Calculated properties

diamond cubic Si, K_i, in the lowest-energy configuration along its migration path / r2SCAN (remark: this method missed its lab check) / V_rel (q = +1, EF = VBM) 27.4 Å3 / relaxation volume (charge state +1, electron reservoir at the CBM) 24.6 Å3
3C-SiC, F_C, most favourable atomic arrangement for each defect charge / HSE06 (remark: not checked against measurements) / V_rel (q = +2, EF = VBM) 4.9 Å3 / relaxation volume (charge state +2, electron reservoir at the CBM) 4.1 Å3 / change in formation energy per unit tensile biaxial strain in the (001) plane for charge state +2 with the Fermi level at the valence band maximum -95 meV/% / rate of change of the formation energy with uniaxial-stress tensile strain along [110], q = +2, Fermi energy at the valence band edge, lowest value over orientations -51 meV/% / formation energy change per unit tensile strain under [110] uniaxial stress, highest value over orientations, q = +2, EF at the valence band maximum -49 meV/%
alpha-MoSi2 (space group #139), Be_Mo / r2SCAN (remark: not checked against measurements) / defect relaxation volume -0.9 Å3 / rate of change of formation energy with (001) in-plane biaxial tensile strain -28 meV/% / formation energy change per unit tensile strain under [100] uniaxial stress -11 meV/%
Ni (space group Fm-3m), Cl trapped at a vacancy, ferromagnetic, Cl next to 12 Ni / RPBE (remark: rough, from a coarse k-mesh) / defect relaxation volume 6.5 Å3
rutile GeO2 (space group #136), Ru_i, in the lowest-energy configuration along its migration path / r2SCAN (remark: a rival form or path lies close; not checked against measurements) / V_rel (q = +2, EF = VBM) 20.1 Å3 / relaxation volume (charge state +2, electron reservoir at the CBM) 36.6 Å3
Hf1 O2 (space group #29), H_i-O_i associate, most favourable atomic arrangement for each defect charge / DD-r2SCAN (remark: not checked against measurements) / V_rel (q = -3, EF = VBM) 11.4 Å3 / relaxation volume (charge state -3, electron reservoir at the CBM) 6.0 Å3 / change in formation energy per unit tensile biaxial strain in the (001) plane for charge state -3 with the Fermi level at the valence band maximum -108 meV/% / ∂E_form/∂ε for [100] uniaxial loading with free lateral relaxation, tensile strain positive, charge -3, Fermi energy at the VBM 52 meV/%
rocksalt MgO, Cu_Mg, most favourable atomic arrangement for each defect charge / r2SCAN (remark: not checked against measurements) / V_rel (q = -1, EF = VBM) 4.4 Å3 / relaxation volume (charge state -1, electron reservoir at the CBM) -5.4 Å3 / change in formation energy per unit tensile biaxial strain in the (001) plane for charge state -1 with the Fermi level at the valence band maximum -63 meV/% / ∂E_form/∂ε for [110] uniaxial loading with free lateral relaxation, tensile strain positive, charge -1, Fermi energy at the VBM -30 meV/%
α-quartz SiO2 (space group P3221), interstitial H next to interstitial O, in its lowest form at each charge / HSEsol (remark: not checked against measurements) / V_rel (q = +1, EF = VBM) 10.7 Å3 / relaxation volume (charge state +1, electron reservoir at the CBM) 27.3 Å3 / change in formation energy per unit tensile biaxial strain in the (001) plane for charge state +1 with the Fermi level at the valence band maximum -37 meV/% / rate of change of the formation energy with uniaxial-stress tensile strain along [100], q = +1, Fermi energy at the valence band edge, lowest value over orientations -24 meV/% / formation energy change per unit tensile strain under [100] uniaxial stress, highest value over orientations, q = +1, EF at the valence band maximum -3 meV/%